compound	case	functional	remark	result
amorphous In-Ga oxide (In:Ga = 3:1)	In atom (bonded to 5 O; to 6 O without the defect; 2.60 Å from the defect) at interstitial H (charge -1; as a hydroxyl; nearest metals In at 2.6 Å, In at 2.7 Å, In at 2.8 Å, In at 2.9 Å and In at 3.1 Å)	HSE06 on r²SCAN geometries	such values missed their lab check, which had only other elements; a learned potential made the glass; it may ionize in a larger cell; metals trap two of the electrons, and in HSE06 such forms are almost never as stable as charge +1	quadrupole coupling C_Q of ¹¹⁵In 324 MHz
silanol-terminated SiO₂ (α-cristobalite, (101) face) with 4.9 single ≡Si–OH sites per nm²	Hf atom (in C9H21HfO3; bonded to 3 O, and to 2 O of the surface) of the adsorbed product of the step O-H* + Hf(OiPr)4 → O-Hf(OiPr)3* + iPrOH, areal coverage of 0.61 per square nanometer	PBEsol ΔSCF on r²SCAN+rVV10 geometries	its lab check passed, but had no case like this; its calibration, in a metal, may not carry over; the product may have lower forms; less sure for a transition metal in a compound	core-level Hf 4f7/2 binding energy (from the vacuum level of the adsorbate-free surface, calibrated to one measured line) 21.59 eV
dissociative electron attachment to gas-phase AsH₂(SiH₃) yielding AsH(SiH₃)⁻ + H	-	PBE0-D3(BJ)//ωB97X-D3(BJ)	not checked against measurements	thermochemical threshold energy at 0 K 1.31 eV
gallium arsenide (GaAs)	Ga-site La, neutral charge state, relaxed off-site La configuration	r²SCAN + T-matrix and Boltzmann transport	this method missed its lab check; rough, as an atom is too loosely held to be harmonic	threshold defect concentration (lowering the lattice thermal conductivity at 300 K by 10%) 2.8e+18 cm⁻³; threshold defect concentration (lowering the lattice thermal conductivity at 300 K by 50%) 5.2e+19 cm⁻³
gallium nitride (GaN)	Ga-site B paired with a Ga vacancy, charge 0, spin 3/2, about C1 symmetry, nucleus: Ga with 4 N at 1.92 to 1.95 Å, 5.44 Å from the atom with the most spin	r²SCAN on HSE06 geometries	the isotropic part lacks core polarization; in a test radical the isotropic part was over 25% off the all-electron value	isotropic ⁶⁹Ga hyperfine coupling a -34.5 MHz; axial ⁶⁹Ga hyperfine coupling b (A∥ = a + 2b) -0.21 MHz
amorphous In-Ga oxide (In:Ga = 1:1)	In atom (neighbours O at 2.07, 2.08, 2.16 and 2.27 Å; H at 1.89 Å; nearest metal Ga at 2.95 Å; 1.89 Å from the defect) at interstitial H (charge -1; as H on metal; nearest metals In at 1.9 Å, In at 2.0 Å, Ga at 2.6 Å, In at 2.9 Å and Ga at 3.4 Å)	HSE06 ΔSCF on r²SCAN geometries	not checked against measurements; a learned potential made the glass; usually not the lowest form at this charge; includes a lasting rearrangement of the glass; without the cell's charged background, about 0.2 eV higher per unit of positive charge	core-level In 3d binding-energy shift (relative to its element's mean in the defect-free film) 0.19 eV
amorphous SiOCN with 11% H (modelled as Si40O40N18C10H14)	reaction Si-O + HF → Si-F + H-O of one molecule with one Si-O bond, at one 1.63 Å bond picked as typical, with the attacked Si bonded to 2 O, 1 N and 1 C, and the leaving O to 2 Si at an angle of 126° to the bond	transition-state theory on r²SCAN+rVV10	not checked against measurements; the glass is a bond-switching model; the attacked bond doesn't fully break; no tunnelling or back reaction	log10 of the prefactor in s⁻¹ (including the zero-point term, 25 °C) 13.3; log10 of the rate constant in s⁻¹ (once the molecule is beside the bond, 400 °C) -1.7; log10 of the rate per bond in s⁻¹ (in equilibrium with the gas at 1 bar, 400 °C) -3.0; log10 of the prefactor in s⁻¹ (including the zero-point term, 400 °C) 12.6; log10 of the rate constant in s⁻¹ (once the molecule is beside the bond, 900 °C) 4.2; log10 of the rate per bond in s⁻¹ (in equilibrium with the gas at 1 bar, 900 °C) 0.6
bare W(110) slab	methoxo(methyl)bis(methylcyclopentadienyl)hafnium adsorbed on a full inhibitor layer of butanethiol (bound by BuSH → C4H9* + S* + ½ H2; 2.7 per nm²), less one molecule per cell,, 1.48 nm² supercell	transition-state theory on optB88-vdW//r²SCAN+rVV10	not checked against measurements; with estimated vibrations	Arrhenius activation energy of molecular desorption (250 °C) 1.15 eV; log10 of the rate constant of molecular desorption in s⁻¹ (150 °C) 5.0; log10 of the rate constant of molecular desorption in s⁻¹ (250 °C) 7.7; log10 of the rate constant of molecular desorption in s⁻¹ (350 °C) 9.4